PBEsol predicts that hexagonal SrRh2Cu3 (P6/mmm) has an E_f of -0.1 eV atom⁻¹.